Simulation summary

At the r2SCAN+rVV10 level, C17H15NNiO5S (P-1) shows a DOS effective mass md* of the conduction band of 18 m₀, an effective density of states for electrons at T = 300 K of 1.9e+21 cm⁻³, a spacing of the two lowest conduction bands in the spin channel of the CBM of 1.01 eV, a mh* (DOS) of 15 m₀, a Nv at 300 K of 1.5e+21 cm⁻³ and a spacing between the uppermost valence band and the next one of like spin of 0.12 eV.

At the r2SCAN+rVV10 level, La3IrBr3 (I4132) shows a zz component of the La electric-field-gradient tensor in its principal axis system of -4.34 ×10²¹ V/m², an EFG asymmetry parameter η at the La site of 0.97, a magnitude of the La quadrupole coupling constant of 21.6 MHz, a frequency of the uppermost La NQR line of 4.16 MHz, a zz component of the Br electric-field-gradient tensor in its principal axis system of 3.89 ×10²¹ V/m² and an EFG asymmetry parameter η at the Br site of 0.36.

At the r2SCAN with spin–orbit coupling level, LiHAt (C2/m) shows a spin splitting ΔEVB of 0.00 meV, a spin-splitting coefficient αVB of 0.00 eV Å, a CB spin splitting of 0.00 meV and a linear spin-splitting coefficient of the conduction band of 0.00 eV Å.

At the r2SCAN level, LaAgAl2 (R-3m) shows a DOS at the Fermi level of 0.51 per eV per atom.

At the r2SCAN level, Y2Rh3AuGe4 (P-4m2) shows a plasma frequency of 4.25 eV, a √⟨v_F²⟩ of 4.83 ×10⁵ m/s, a ρ0λ product of 13.8 ×10⁻¹⁶ Ω m², a minimum plasma frequency of 2.46 eV, a largest principal value of ωp of 4.90 eV and a ρλ along the most favorable axis of 10.3 ×10⁻¹⁶ Ω m².

According to r2SCAN+rVV10 shifted to the HSE06 gap, CaSn(H2PO2)6 (R-3) has a no(589 nm) of 1.61 and an index of refraction for c-polarized light (589 nm) of 1.65.

At the r2SCAN level, ZrTa4Mo5 (P4/mmm) shows a 4d-projected electron count per Zr site in the occupied bands of 3.1, a Zr 4d-band center vs. EF (occupied states) of -1.62 eV, a 5d-projected electron count per Ta site in the occupied bands of 3.9, a Ta 5d-band center vs. EF (occupied states) of -2.03 eV, a 4d-projected electron count per Mo site in the occupied bands of 5.3 and a Mo 4d-band center vs. EF (occupied states) of -1.86 eV.

At the r2SCAN+U+rVV10 level, Cs2HgMnBr6 (Fm-3m) shows a net spin moment of 0.0 Bohr magnetons per atom.